{"formula": "chalcopyrite CuAlS2", "sg": "I-42d", "experiment": "refractive index = 2.4 (chalcopyrite)", "xc": "r²SCAN, of the electrons alone, at long wavelengths", "optical refractive index": 2.449, "linear birefringence": 0.021}
{"formula": "thallium cadmium trifluoride fluoroperovskite", "sg": "Pm-3m", "xc": "r²SCAN, of the electrons alone, at long wavelengths", "optical refractive index": 1.743, "linear birefringence": 0.000}
{"formula": "RaSrHf2O6", "sg": "Cmmm", "xc": "r²SCAN, of the electrons alone, at long wavelengths", "optical refractive index": 2.061, "linear birefringence": 0.011}
{"formula": "MgPd(SO4)2", "sg": "P21/c", "xc": "r²SCAN, of the electrons alone, at long wavelengths", "optical refractive index": 1.810, "linear birefringence": 0.329}
{"formula": "KZn2ScTe4", "sg": "P-3m1", "xc": "r²SCAN, of the electrons alone, at long wavelengths", "optical refractive index": 2.714, "linear birefringence": 0.322}
{"formula": "NaBaRhH6", "sg": "F-43m", "xc": "r²SCAN, of the electrons alone, at long wavelengths", "optical refractive index": 1.884, "linear birefringence": 0.000}
{"formula": "CsVO3", "sg": "Pbcm", "xc": "r²SCAN, of the electrons alone, at long wavelengths", "optical refractive index": 1.756, "linear birefringence": 0.090}
{"formula": "CdHf(CN2)3", "sg": "P-6c2", "xc": "r²SCAN, of the electrons alone, at long wavelengths", "optical refractive index": 1.986, "linear birefringence": 0.811}
{"formula": "PbBiO2Cl", "sg": "P4/mmm", "xc": "r²SCAN, of the electrons alone, at long wavelengths", "optical refractive index": 2.312, "linear birefringence": 0.124}
{"formula": "Li2SrHfF8", "sg": "I-4", "xc": "r²SCAN, of the electrons alone", "optical refractive index": 1.489, "linear birefringence": 0.024}
{"formula": "KNi2S3", "sg": "P-3m1", "xc": "r²SCAN, of the electrons alone", "optical refractive index": 3.258}
{"formula": "MgBe2F6", "sg": "C2", "xc": "r²SCAN, of the electrons alone, at long wavelengths", "optical refractive index": 1.316, "linear birefringence": 0.004}